Within harmonic transition-state theory on rev-vdW-DF2, CH3CH* dissociation to CH3* + CH* on Al3Ti(110)-Al (remark: this method missed its lab check on barriers) is found to have a log10 of the forward rate constant in s⁻¹ at 200 °C of -0.7, a log10 of the forward rate constant in s⁻¹ at 300 °C of 1.7, a log10 of the forward rate constant in s⁻¹ at 400 °C of 3.4 and a log10 of the site-normalized backward rate constant in s⁻¹ at unit coverages, 300 °C of 1.3.
The reaction AsH3(g) → AsH2* + H* (dissociative adsorption) at the two atoms of one dimer (bare Ge and bare Ge) on clean Ge0.875Sn0.125(001)-2×1, strained to the lattice of Ge (−1.9%) (2.56 nm² cell) was studied in RPBE//r²SCAN+rVV10 (remark: r2SCAN+rVV10 missed its lab check on barriers; one random arrangement of the alloy), where its forward reaction barrier from the adsorbed state equals 0.74 eV, its ΔE‡ measured from the infinitely separated reactants equals 0.55 eV and its reverse activation barrier Ea(rev) equals 1.54 eV.
the aqueous cleavage of the Si-O bond of Si(OH)2-O in the ring Si(OH)2O(SiH2O)2 (a cluster model of strained SiO2) by HF (3 further explicit waters, etchant at 1 mol/L, associative path) was studied in PBE0-D3(BJ)/SMD//B3LYP-D4 (remark: this method missed its lab check; the change with temperature is unreliable), where its per-bond log10 TST rate (rate in s⁻¹) for 1 M etchant at T = 80 °C equals 3.4.
amorphous InGaZnO4 containing an H_i defect (averaged over sites) was studied in DD-PBE0 + transition-state theory with r²SCAN prefactors (remark: a learned potential made the glass; not checked against measurements), where its log10 of the intersite proton jump rate in Hz at 100 °C, lowest-barrier hop between O sites, charge state +1 equals 4.7, its log10 of the intersite proton jump rate in Hz at 250 °C, lowest-barrier hop between O sites, charge state +1 equals 7.1 and its log10 of the intersite proton jump rate in Hz at 400 °C, lowest-barrier hop between O sites, charge state +1 equals 8.4.
ZnMe2 adsorbed on β-Si3N4(0001) with 6.0 NH2 and 6.0 NH per nm² (molecular adsorption, coverage 0.67 nm⁻²) was studied in RPBE-D3//r²SCAN+rVV10 (remark: not checked against measurements), where its adsorption energy, negative when adsorption is favourable equals -0.60 eV.
Within DFT (r2SCAN), a Si DB (back bonds: 2 Ge, 1 Si) near the HfO2/SiO2/Si0.75Ge0.25(001) interface (Si0.75Ge0.25 pseudomorphic to Si) (0.6 Å into the Si0.75Ge0.25 from interface 4, the lower (001) face of Si0.75Ge0.25 against SiO2, total charge 0, reaction: Si-H + NH3 → Si-NH2 + H2) (remark: one path at one site in one model; the bonds that change differ from those named; an end point may not be fully relaxed; more than one step, with one saddle converged; not checked against measurements) is found to have a barrier for the forward reaction of 1.08 eV.
Within HSE06 ΔSCF on r²SCAN geometries, a Pb_Zn center in wurtzite ZnO (charge 0, atom: O with 3 Zn at 1.96 Å and 1 Pb at 2.35 Å, 2.4 Å from the defect) (remark: such values missed their lab check) is found to have an O 1s core-electron binding energy shift (ΔCEBE) relative to the pristine lattice of -0.56 eV.
surface-bound CH2CHCHCH2 on the (111) facet of iridium (1.03 nm² surface supercell) was studied in r²SCAN+rVV10//rev-vdW-DF2, where its adsorption energy per adsorbate averaged over the adlayer, 1.0 per square nanometre, negative if bound equals -2.83 eV, its adsorption energy per adsorbate averaged over the adlayer, 1.9 per square nanometre, negative if bound equals -2.71 eV, its adsorption energy per adsorbate averaged over the adlayer, 2.9 per square nanometre, negative if bound equals -2.64 eV and its adsorption energy per adsorbate averaged over the adlayer, 3.9 per square nanometre, negative if bound equals -2.33 eV.
F bound to the Al vacancy in AlCo [Pm-3m] (F coordination: 4 Al + 1 Co, one Co atom shifted from Co site to Al site) was studied in RPBE on rescaled r²SCAN geometries (remark: not checked against measurements; run without spin, though r2SCAN would give the crystal moments; run without spin, though it lies lower with spin), where its ZPE-uncorrected E_bind(F_i–vacancy) with attraction taken as positive equals 2.44 eV and its F–vacancy binding energy (relative to interstitial F, positive for attraction, with r2SCAN ZPE correction) equals 2.48 eV.
interstitial Cl in amorphous In-Ga-Zn oxide (In:Ga:Zn = 3:2:1) (at a site where it rests at charge -1 as a chloride ion, with Cl bonded to Zn at 2.29 Å, Ga at 2.57 Å, Fermi level at the conduction band minimum, against ½Cl2) was studied in DFT (r2SCAN) (remark: a learned potential made the glass; not checked against measurements; one site in one model), where its energy required to form the defect in charge state -1 equals 0.06 eV.
Within HSE06+rVV10 on r²SCAN+rVV10 geometries, one Co atom on free-standing graphene with a single C vacancy whose 3 rim atoms are replaced by N (remark: not checked against measurements; leaving the opening costs more) is found to have an out-of-plane migration barrier through the layer from the landing site of 1.72 eV.
gaseous GeH2(PMe3) (name: dihydrido(trimethylphosphine)germanium) was studied in CCSD(T)//ωB97X-D3(BJ) (remark: not checked against measurements), where its vertical ionisation energy (VIE) equals 7.62 eV and its adiabatic ionization energy equals 6.86 eV.
the reaction Ni(CH2CHCH2)(Cp)* → Ni(CH2CHCH)(Cp)* + H* on Al/Ni-terminated NiAl(110) precovered with 2.1 CH2CHCH2 per nm² (0.94 nm² surface supercell) was studied in r²SCAN+rVV10//rev-vdW-DF2 (remark: the same calculation in rev-vdW-DF2 missed its lab check on clean surfaces' barriers), where its forward barrier Ea,fwd, referenced to the adsorbed reactant equals 1.29 eV, its transition-state energy referenced to the vapor-phase reactant equals 0.51 eV and its transition-state destabilisation relative to the clean surface, both energies referenced to the gas (positive = less stable) equals 0.28 eV.
Within DFT (PBEsol), the bcc Mo(110) / Os2Al3-type Os2Al3(110) junction (stack given from the bottom upwards, 13:3 matched surface cells, coherency strain up to 1.9%, azimuthal misorientation 2° between successive crystals' close-packed rows) (remark: the same calculation in r2SCAN missed its lab check; an idealized interface) is found to have a work of adhesion between the lower Mo and the upper Os2Al3 of 4.60 J/m².
interstitial O in amorphous In-Ga-Zn oxide (In:Ga:Zn = 4:2:3) (at a site where it rests at charge 0 as a peroxide ion, with O bonded to In at 2.12 Å, In at 2.20 Å, In at 2.55 Å, and O bonded to Zn at 1.94 Å, In at 2.18 Å, Ga at 2.23 Å, Fermi level at the conduction band minimum, against ½O2) was studied in HISS (remark: a learned potential made the glass; not checked against measurements, and a related check on crystals missed; a single hole may be bound too weakly; one site in one model; includes a lasting rearrangement of the glass), where its energy required to form the defect in charge state -1 equals 0.03 eV.
yttrium- and chlorine-doped TiO2 anatase (2 Y in place of titanium and 2 Cl in place of oxygen in 8 formula units) (fully optimized lattice, most stable atomic arrangement found) was studied in HSE06 on r²SCAN+rVV10 geometries (remark: the same calculation in r2SCAN+rVV10 missed its lab check; functionals give different forms of the anatase cell; these methods wrongly put other TiO2 phases below rutile), where its ΔE vs. rutile equals -40.0 meV per formula unit.
A Rh_i center in corundum (Al2O3) (total magnetic moment 0 μB for q = +3 and 1 μB for q = +2, metastable configuration at q = +3) was studied in DFT (r2SCAN) (remark: such values missed their lab check), where its reorganisation energy λ for q = +3, starting at the q = +2 equilibrium geometry equals 1.52 eV, its dimensionless Huang–Rhys coupling constant S for the defect relaxing in charge state +3 from its charge +2 geometry equals 19, its ħΩ (charge +3, +3/+2 configuration coordinate) equals 71 meV, its reorganisation energy λ for q = +2, starting at the q = +3 equilibrium geometry equals 1.61 eV, its dimensionless Huang–Rhys coupling constant S for the defect relaxing in charge state +2 from its charge +3 geometry equals 21 and its ħΩ (charge +2, +3/+2 configuration coordinate) equals 69 meV.
A Ga atom (bonded to 4 O; 2.94 Å from the defect) at an O vacancy (charge +2; the missing O was bonded to 2 In, 1 Ga and 1 Zn; nearest metals In at 2.3 Å, In at 2.3 Å, Zn at 2.5 Å, Ga at 2.9 Å and In at 3.3 Å) in amorphous 5:1:3 indium-gallium-zinc oxide was studied in LAK on r²SCAN geometries (remark: such values missed their lab check; a learned potential made the glass; the structure isn't a minimum in HSE06; includes a lasting rearrangement of the glass; the sign means little, as η is near 1), where its quadrupole interaction constant C_Q of the ⁷¹Ga nucleus equals 21.9 MHz.
Al(CH3O)I2* dissociation to AlI2* + CH3O* on Al3Ta(110)-Al was studied in rev-vdW-DF2 (remark: this method puts whole depositions too far uphill), where its ΔrE for separately adsorbed species equals 0.72 eV.
Within LAK on r²SCAN geometries, an In atom (bonded to 5 O and 1 H; to 6 O without the defect; 2.31 Å from the defect) at an O vacancy holding one H (charge +1; as H on metal; the missing O was bonded to 3 In and 1 Zn; nearest metals In at 2.0 Å, Zn at 2.5 Å, In at 2.6 Å, In at 2.8 Å and In at 3.0 Å) in amorphous oxide of In and Zn in the atomic ratio 5:1 (remark: such values missed their lab check, which had only other elements; a learned potential made the glass; the sign means little, as η is near 1) is found to have a quadrupole coupling constant C_Q of ¹¹⁵In of 154 MHz.
Within ωB97M-V/SMD//B3LYP-D4, the second TS in the aqueous Ge-O bond-breaking reaction between HCl and the Ge(OH)2F-OGe(OH)3 cluster model of GeO2 (3 further explicit waters, etchant at 1 mol/L, its parts already together, associative path; at this point: H transfer) is found to have a Ge-O WBO (bond to leaving group) of 0.48, a central Ge atomic charge (IAO) of 1.62 e and an IAO charge on the leaving O of -0.86 e.
Cl on Si's site in Mo3Si [Pm-3n] was studied in LAK + defect scattering theory (remark: not checked against measurements), where its dilute-limit defect resistivity per at.% equals 7.94 μΩ cm per at.%.
Within transition-state theory on rev-vdW-DF2//r²SCAN+rVV10, the reaction [CHO2]* + Ru(EtCp)2 → EtCp* + [CHO2]Ru(EtCp) (Ru(EtCp)2 = bis(ethylcyclopentadienyl)ruthenium) at a full inhibitor layer of HCOOH (bound by HCOOH + OH* → CHO2* + H2O; 1.4 per nm²) on model SiOCH: methylated a-SiO2, 2.8 Si-CH3 nm⁻², 1.4 OH nm⁻² (10 Pa gas pressure, 1.45 nm² cell) (remark: not checked against measurements; one patch of a glass that a learned potential made; the slab may have a lower form; with estimated vibrations) is found to have an EA (Arrhenius) for volatile product desorption at 250 °C of 0.93 eV and a log10 of the first-order rate constant for desorption of the gaseous product in s⁻¹ at 250 °C of 7.9.
The reaction Si-C + HF → Si-F + H-C of one molecule with one Si-C bond in a-SiBCN containing 8 at.% H (Si28B24N54C8H10 cell) (scission of one 1.98 Å bond chosen for its low-lying transition state, with 3 N and 1 C around the attacked silicon and 1 B and 3 Si around the leaving carbon, whose other bonds lie 97°, 102° and 136° from it) was studied in r²SCAN+rVV10 (remark: the glass is a bond-switching model; other bonds change too; this glass's gap and easiest reactions may be those of defects; the molecule splits at another bond first), where its ZPE correction to the reaction energy (from the gas-phase molecule and pristine glass) equals 0.16 eV.
Within HSE06 on r²SCAN+rVV10 geometries, Hf on the Al site at the 180° domain boundary on the (21-30) plane in wurtzite AlN (IDB* wall with kinks 2½ cells apart that move as it steps, under +2% biaxial strain transverse to the polar axis, one defect of charge +1 per 82 Å² of wall) (remark: not checked against measurements; uncorrected for its images' field, which can attract the wall) is found to have a domain-wall binding energy of the defect (positive = bound) of 0.106 eV and an absolute value of the defect energy difference between the two domains of 0.000 eV.
AlHI(ads) → AlH(ads) + I(ads) on the Cu(111) surface was studied in rev-vdW-DF2, where its Al-I separation at the saddle point for the dissociating bond equals 3.27 Å, its ν_imag of the transition state (magnitude, slab frozen) equals 35 cm⁻¹, its Bader charge on the adsorbate in the transition state (net) equals 0.62 e and its ZPE correction to the forward barrier equals 0.00 eV.
Within r²SCAN on PBEsol geometries, randomly distributed Si_Ti substitutional defects in TiC [Fm-3m] (defect-to-lattice-site ratio 5.8:100, corresponding to 12% of the titanium positions) is found to have a density of states at the Fermi level of 0.13 states/(eV atom).
the splitting of adsorbed SiH3N(C(CH3)(NCH3))(CH3) into surface-bound SiH3 and N,N'-dimethylacetamidinate fragments on the (0001) face of ruthenium (Me-amd: N,N'-dimethylacetamidinate) was studied in harmonic transition-state theory on RPBE//rev-vdW-DF2 (remark: it probably has a faster way to split; only an estimate, as no saddle converged; a reactant or product has no intact minimum), where its log10 of the site-normalized backward rate constant in s⁻¹ at unit coverages, 300 °C equals 2.9.
Within DFT (PBEsol), C_Si-V_Si in diamond cubic Si [Fd-3m] (lowest-energy structure on the migration pathway) (remark: a rival form or path lies close; the same calculation in r2SCAN missed its lab check) is found to have a minimum eigenvalue of the elastic dipole tensor P(q = -1), electron chemical potential at the VBM (positive for a defect that expands the host) of -35.2 eV, a middle principal elastic dipole moment at charge -1, Fermi level at VBM (sign convention: positive expands the crystal) of -21.3 eV and a P1 in the -1 charge state for EF = Ev (elastic dipole principal values ordered P1 ≥ P2 ≥ P3, positive for dilatation of the crystal) of -6.8 eV.
Si(OEt)4 adsorbed on TiN(111), with a full layer of NH in the places of the next N (coverage 0.68 per nm², intact) was studied in r²SCAN+rVV10 (remark: an idealized termination), where its nearest nonbonded approach of adsorbate O to surface H equals 2.39 Å.
Within scalar-relativistic LDA, an isolated system of one neutral oxygen atom and one neutral krypton atom (lowest state found, referenced to the free atoms) (remark: not checked against measurements) is found to have a pair potential V(r) at r = 0.15 Å of 9600.7 eV, a pair potential V(r) at r = 0.2 Å of 5558.1 eV, a pair potential V(r) at r = 0.25 Å of 3582.8 eV, a pair potential V(r) at r = 0.3 Å of 2374.7 eV, a pair potential V(r) at r = 0.35 Å of 1617.9 eV and a pair potential V(r) at r = 0.4 Å of 1135.7 eV.
Sn2Cu2Sr [C2/m] (crystal structure from r²SCAN, cell edges b, c, a in order of increasing length) was studied in hybrid DFT (HSE06), where its average Fermi velocity equals 8.82 ×10⁵ m/s.